Calculated properties

| Compound | System | Theory | Remark | Result |
|---|---|---|---|---|
| the aqueous cleavage of the Si-O bond of Si(OSiH3)2(SiH3)-OSiH3 (a cluster model of silicon's native oxide) by acid hydrolysis with H3O⁺ | 3 further explicit waters, etchant at 1 mol/L, associative path | PBE0-D3(BJ)/SMD//B3LYP-D4 | this method missed its lab check; probably too high, as the hydronium must stay beside the bond | Gibbs energy of the reactant complex relative to the separated reactants (25 °C) 42.4 kJ/mol; Gibbs energy of the intermediate relative to the separated reactants (adduct, 25 °C) 96.5 kJ/mol; Gibbs energy of the second transition state relative to the separated reactants (Si-O breaks and H transfer, 25 °C) 98.4 kJ/mol; Gibbs energy of the product complex relative to the separated reactants (25 °C) 49.0 kJ/mol |
| Si–N bond-breaking reaction between HF2⁻ and a cluster mimicking silicon nitride (Si(OH)F2-NHSiH3) under aqueous conditions | extra explicit waters: 3, etchant: 1 M, mechanism: associative | r2SCAN-D4/SMD//B3LYP-D4 | this method missed its lab check | Gibbs energy of the reactant complex relative to the separated reactants (25 °C) 3.2 kJ/mol; Gibbs energy of the first transition state relative to the separated reactants (Si-F forms, 25 °C) 15.5 kJ/mol; Gibbs energy of the first intermediate relative to the separated reactants (adduct, 25 °C) -9.8 kJ/mol; Gibbs energy of the second transition state relative to the separated reactants (H transfer, 25 °C) -6.3 kJ/mol; Gibbs energy of the second intermediate relative to the separated reactants (adduct, 25 °C) -16.0 kJ/mol; Gibbs energy of the product complex relative to the separated reactants (25 °C) -55.0 kJ/mol |
| aqueous cleavage of the Si-N bond of Si(OH)3-NHSiH3 (a cluster model of silicon nitride) by H2O2 (keeping its O-O bond) | extra explicit waters: 3, etchant: 1 M, mechanism: associative | LC-ωPBE-D3(BJ)/SMD//B3LYP-D4 | this method missed its lab check | Gibbs energy of the reactant complex relative to the separated reactants (25 °C) 20.4 kJ/mol; Gibbs energy of the first intermediate relative to the separated reactants (adduct, 25 °C) 89.3 kJ/mol; Gibbs energy of the second intermediate relative to the separated reactants (adduct, 25 °C) 26.0 kJ/mol; Gibbs energy of the third transition state relative to the separated reactants (Si-N breaks, 25 °C) 44.3 kJ/mol; Gibbs energy of the product complex relative to the separated reactants (25 °C) 6.5 kJ/mol |
| the aqueous cleavage of the Si-C bond of SiF3-CH3 (a cluster model of a low-k organosilicate) by water | 2 further explicit waters, in pure water, associative path | PBE0-D3(BJ)/SMD//B3LYP-D4 | this method missed its lab check | Gibbs energy of the reactant complex relative to the separated reactants (25 °C) 26.0 kJ/mol; Gibbs energy of the first transition state relative to the separated reactants (Si-O forms, 25 °C) 33.2 kJ/mol; Gibbs energy of the first intermediate relative to the separated reactants (adduct, 25 °C) 27.1 kJ/mol; Gibbs energy of the second transition state relative to the separated reactants (H transfer, 25 °C) 49.0 kJ/mol; Gibbs energy of the second intermediate relative to the separated reactants (adduct, 25 °C) 43.5 kJ/mol; Gibbs energy of the third transition state relative to the separated reactants (Si-C breaks and 2 H transfers, 25 °C) 150.0 kJ/mol |
| aqueous Si-O scission with HF as the etching species (SiF3-OGe(OH)3 cluster for SiGe oxide) | extra explicit waters: 3, etchant: 1 M, mechanism: associative | LC-ωPBE-D3(BJ)/SMD//B3LYP-D4 | this method missed its lab check | Gibbs energy of the reactant complex relative to the separated reactants (25 °C) 18.1 kJ/mol; Gibbs energy of the first transition state relative to the separated reactants (Si-F forms, 25 °C) 35.0 kJ/mol; Gibbs energy of the first intermediate relative to the separated reactants (adduct, 25 °C) -7.2 kJ/mol; Gibbs energy of the second transition state relative to the separated reactants (Si-O forms and H transfer, 25 °C) 16.8 kJ/mol; Gibbs energy of the second intermediate relative to the separated reactants (adduct, 25 °C) -0.7 kJ/mol; Gibbs energy of the third transition state relative to the separated reactants (H transfer, 25 °C) -0.4 kJ/mol |
| Si–H bond cleavage in the silicon cluster model SiH(SiH3)2-H by HF2⁻ in aqueous solution | 1 further explicit water, etchant at 1 mol/L, associative path | PBE0-D3(BJ)/SMD//B3LYP-D4 | this method missed its lab check; with so few waters the separated reactants lie too high, so the etchant seems too reactive | Gibbs energy of the reactant complex relative to the separated reactants (25 °C) 35.9 kJ/mol; Gibbs energy of the first transition state relative to the separated reactants (Si-F forms, 25 °C) 70.6 kJ/mol; Gibbs energy of the intermediate relative to the separated reactants (adduct, 25 °C) 66.2 kJ/mol; Gibbs energy of the second transition state relative to the separated reactants (Si-F forms, Si-H breaks and H transfer, 25 °C) 89.8 kJ/mol; Gibbs energy of the product complex relative to the separated reactants (25 °C) -26.5 kJ/mol |
| aqueous cleavage of the Ge-O bond of GeH(GeH3)2-OH (a cluster model of germanium) by HF2⁻ | extra explicit waters: 3, etchant: 1 M, mechanism: associative | ωB97M-V/SMD//B3LYP-D4 | this method missed its lab check | Gibbs energy of the reactant complex relative to the separated reactants (25 °C) 19.9 kJ/mol; Gibbs energy of the first transition state relative to the separated reactants (Ge-F forms and 2 H transfers, 25 °C) 45.0 kJ/mol; Gibbs energy of the first intermediate relative to the separated reactants (adduct, 25 °C) 36.5 kJ/mol; Gibbs energy of the second transition state relative to the separated reactants (2 H transfers, 25 °C) 49.3 kJ/mol; Gibbs energy of the second intermediate relative to the separated reactants (adduct, 25 °C) 21.6 kJ/mol; Gibbs energy of the product complex relative to the separated reactants (25 °C) 7.5 kJ/mol |
| attack of HCl(aq) that breaks the Si–N bond of Si(OH)3-N(SiH3)2 (a cluster representing silicon nitride) | explicit solvation by 3 extra waters, 1 molar etchant in preassociated form, direct channel, not via an adduct | PBE0-D3(BJ)/SMD//B3LYP-D4 | this method missed its lab check | Gibbs energy of the reactant complex relative to the separated reactants (25 °C) 11.3 kJ/mol; Gibbs energy of the transition state relative to the separated reactants (Si-Cl forms and Si-N breaks, 25 °C) 64.6 kJ/mol; Gibbs energy of the product complex relative to the separated reactants (25 °C) 19.9 kJ/mol |
| aqueous reaction Hf(OH)3-OSi(OH)3 + F⁻ (Hf–O cleavage, Hf silicate cluster model) | explicit solvation by 3 further H2O, 1 mol dm⁻³ etchant, mechanism in which the metal first coordinates the new ligand | ωB97M-V/C-PCM//B3LYP-D4 | this method missed its lab check; includes the metal's uptake of water; the metal may hold too few waters; forms with a further bridge, which can be much lower, were left out | Gibbs energy of the reactant complex relative to the separated reactants (25 °C) -40.2 kJ/mol; Gibbs energy of the first transition state relative to the separated reactants (Hf-F forms, 25 °C) -20.4 kJ/mol; Gibbs energy of the first intermediate relative to the separated reactants (with the bond whole and a new group other than water on the metal, 25 °C) -113.2 kJ/mol; Gibbs energy of the second transition state relative to the separated reactants (2 H transfers, 25 °C) -73.6 kJ/mol; Gibbs energy of the second intermediate relative to the separated reactants (with the bond whole and a new group other than water on the metal, 25 °C) -84.3 kJ/mol; Gibbs energy of the third transition state relative to the separated reactants (Hf-O breaks, 25 °C) -51.9 kJ/mol |
| the aqueous cleavage of the Si-O bond of SiF-O at a corner of the cage Si4O6, whose other corners bear H (a cluster model of SiO2) by acid hydrolysis with H3O⁺ | 3 further explicit waters, etchant at 1 mol/L, associative path | PBE0-D3(BJ)/SMD//B3LYP-D4 | this method missed its lab check; probably too high, as the hydronium must stay beside the bond | Gibbs energy of the reactant complex relative to the separated reactants (25 °C) 32.6 kJ/mol; Gibbs energy of the first transition state relative to the separated reactants (Si-O forms and H transfer, 25 °C) 59.8 kJ/mol; Gibbs energy of the first intermediate relative to the separated reactants (adduct, 25 °C) 51.5 kJ/mol; Gibbs energy of the second transition state relative to the separated reactants (Si-O forms and H transfer, 25 °C) 66.4 kJ/mol; Gibbs energy of the second intermediate relative to the separated reactants (adduct, 25 °C) 54.2 kJ/mol; Gibbs energy of the third transition state relative to the separated reactants (H transfer, 25 °C) 56.2 kJ/mol |
| aqueous cleavage of the Si-N bond of Si(NH2)2F-NHSiH3 (a cluster model of silicon nitride) by water (helped by NH4⁺) | extra explicit waters: 3, etchant: 1 M, mechanism: associative | ωB97M-V/C-PCM//B3LYP-D4 | this method missed its lab check | Gibbs energy of the reactant complex relative to the separated reactants (25 °C) 31.1 kJ/mol; Gibbs energy of the first transition state relative to the separated reactants (Si-O forms, 25 °C) 46.3 kJ/mol; Gibbs energy of the first intermediate relative to the separated reactants (adduct, 25 °C) 40.3 kJ/mol; Gibbs energy of the second transition state relative to the separated reactants (H transfer, 25 °C) 53.4 kJ/mol; Gibbs energy of the second intermediate relative to the separated reactants (adduct, 25 °C) 42.2 kJ/mol; Gibbs energy of the third transition state relative to the separated reactants (2 H transfers, 25 °C) 47.4 kJ/mol |
| Ge–Ge bond rupture on OH⁻ attack in aqueous medium (germanium represented by the cluster Ge(GeH3)2(OH)–GeH3) | extra explicit waters: 3, etchant: 1 M, mechanism: associative | ωB97M-V/C-PCM//B3LYP-D4 | this method missed its lab check | Gibbs energy of the reactant complex relative to the separated reactants (25 °C) 11.5 kJ/mol; Gibbs energy of the first transition state relative to the separated reactants (Ge-O forms and H transfer, 25 °C) 28.2 kJ/mol; Gibbs energy of the first intermediate relative to the separated reactants (adduct, 25 °C) 27.8 kJ/mol; Gibbs energy of the second transition state relative to the separated reactants (Ge-Ge breaks, 25 °C) 51.3 kJ/mol; Gibbs energy of the second intermediate relative to the separated reactants (with the bond broken and a new group on the center, 25 °C) 41.8 kJ/mol; Gibbs energy of the third transition state relative to the separated reactants (H transfer, 25 °C) 75.9 kJ/mol |
| breaking of the Si-O bond in a cluster model of SiO2, Si(OH)2F-OSiH3, on reaction with OH⁻ in the aqueous phase | extra explicit waters: 2, etchant: 1 M, mechanism: associative | LC-ωPBE-D3(BJ)/SMD//B3LYP-D4 | this method missed its lab check | Gibbs energy of the reactant complex relative to the separated reactants (25 °C) -32.6 kJ/mol; Gibbs energy of the first transition state relative to the separated reactants (Si-O forms, 25 °C) 25.7 kJ/mol; Gibbs energy of the intermediate relative to the separated reactants (adduct, 25 °C) -35.4 kJ/mol; Gibbs energy of the second transition state relative to the separated reactants (Si-O breaks, 25 °C) -2.3 kJ/mol; Gibbs energy of the product complex relative to the separated reactants (25 °C) -26.5 kJ/mol |
| the aqueous cleavage of the Ge-Si bond of GeH2(SiH3)-SiH3 (a cluster model of SiGe) by water | 3 further explicit waters, in pure water, direct path with no adduct | DLPNO-CCSD(T)/CBS//B3LYP-D4 plus ωB97M-V/SMD solvation | this method missed its lab check | Gibbs energy of the reactant complex relative to the separated reactants (25 °C) 23.4 kJ/mol; Gibbs energy of the first transition state relative to the separated reactants (Ge-O forms and Ge-Si breaks, 25 °C) 211.4 kJ/mol; Gibbs energy of the intermediate relative to the separated reactants (with the bond broken and a new group on the center, 25 °C) 204.2 kJ/mol; Gibbs energy of the product complex relative to the separated reactants (25 °C) 35.1 kJ/mol |
| cleavage of the Si–Ge bond by aqueous F⁻ in the Si(GeH3)3-GeH3 cluster model of SiGe | extra explicit waters: 3, etchant: 1 M, mechanism: associative | ωB97M-V/SMD//B3LYP-D4 | this method missed its lab check | Gibbs energy of the reactant complex relative to the separated reactants (25 °C) 31.0 kJ/mol; Gibbs energy of the first transition state relative to the separated reactants (Si-F forms, 25 °C) 67.5 kJ/mol; Gibbs energy of the first intermediate relative to the separated reactants (adduct, 25 °C) 60.4 kJ/mol; Gibbs energy of the second intermediate relative to the separated reactants (with the bond broken and a new group on the center, 25 °C) 83.7 kJ/mol; Gibbs energy of the third transition state relative to the separated reactants (Si-O forms and H transfer, 25 °C) 104.7 kJ/mol; Gibbs energy of the product complex relative to the separated reactants (25 °C) 3.2 kJ/mol |
| aqueous cleavage of the P-O bond of [PH(O)2-OCH2CH3]⁻ by OH⁻ | extra explicit waters: 3, etchant: 1 M, mechanism: associative | LC-ωPBE-D3(BJ)/SMD//B3LYP-D4 | this method missed its lab check; continuum solvation is poor at so high a charge | Gibbs energy of the reactant complex relative to the separated reactants (25 °C) 32.6 kJ/mol; Gibbs energy of the intermediate relative to the separated reactants (adduct, 25 °C) 125.5 kJ/mol; Gibbs energy of the product complex relative to the separated reactants (25 °C) -17.2 kJ/mol |